We ran rev-vdW-DF2 on Co incorporated on the Mn sublattice in H2MnO2 [C2/m, #12] (1 out of 6) and found that its cell spin magnetic moment is 1.998 Bohr magnetons and its highest spin magnetic moment among all atomic sites is 4.462 Bohr magnetons.